ordered Zr₀.₇₅Ti₀.₂₅N (P4/mmm), +0.75% biaxial strain in the (001) plane by GGA-PBE -> strain normal to the (001) plane -0.368 %
Fe6CoPt (P4/mmm), +0.5% biaxial strain in the (001) plane by GGA-PBEsol -> strain normal to the (001) plane -0.666 %